Formula	Symmetry	System	Method	Remark	Result
Ga3AlN2P2	Cmm2	-	r2SCAN meta-GGA	without LO-TO splitting	highest-frequency Γ mode without LO–TO splitting 554 1/cm
Be2ZnCdS4	Pm	-	vdW-DF-cx	doubtful: it includes the strain energy of another functional's geometry	formation energy -1.0 eV per atom
Cu2MoBr6	R-3	biaxially strained by +2.4% in the (0001) plane	r²SCAN+D3(BJ)	-	net magnetization 0.2 μ_B/atom
CaYIr2Al	C2	-	HSE06 hybrid DFT	-	theoretical bandgap 0.0 eV
Cd2Cu	P4/mmm	-	DFT (PBEsol)	-	bulk modulus K 87 GPa
LaCoAl5	P4/mmm	-	PET-OMat-S (machine-learned potential)	-	lowest q = 0 optical phonon frequency ν_opt (minus sign if imaginary) 117.8 1/cm
Sc2TeS	R-3m	-	r2SCAN meta-GGA	-	atomic volume 21 Å3/atom
GaB2NP2	P3m1	-	r2SCAN meta-GGA	-	theoretical bandgap 1.3 eV
Zn4VPN6	Cm	-	DFT (PBEsol)	-	bulk modulus K 179 GPa
LaRh2NiB	P4/mmm	-	DFT (PBEsol)	-	electronic density of states near the Fermi level (within about 0.4 eV) 0.227 states/eV per atom
CaPdF6	Fm-3m	+1% biaxial strain in the (111) plane	LC-ωPBE	-	theoretical bandgap 10.2 eV
TiTeSe2S2	P-1	biaxially strained by +1.2% in the (100) plane	r²SCAN+D3(BJ)	-	elastic strain energy 1.684 meV per atom; mean in-plane normal stress in the tension-positive convention 0.944 GPa